Simulation summary

We ran PBEsol on HSE06 geometries on a Mg–O defect pair (Mg_C–O_C) in cubic diamond (carbon) (charge -1, spin 1/2, about Cs symmetry, nucleus: C with 4 C at 1.48 to 1.55 Å, 1.48 Å from the atom with the most spin, mean of 2 alike) and found that its isotropic ¹³C hyperfine coupling a is -19.1 MHz, its axial ¹³C hyperfine coupling b (A∥ = a + 2b) is 1.47 MHz and its net spin on the atom (in its Voronoi cell) is 0.007 electrons.

We ran DD-PBE0 on HSE06 geometries on a Mg–P defect pair (Mg_Si–P_C) in 4H-silicon carbide (P6_3mc, No. 186) (4H polytype, charge +1, spin 1, on the quasi-cubic site of C and the quasi-cubic site of Si, about Cs symmetry, nucleus: C with 4 Si at 1.87 to 1.90 Å, 2.84 Å from the atom with the most spin, mean of 2 alike) and found that its isotropic ¹³C hyperfine coupling a is 5.93 MHz, its axial ¹³C hyperfine coupling b (A∥ = a + 2b) is 4.39 MHz and its net spin on the atom (in its Voronoi cell) is 0.077 electrons.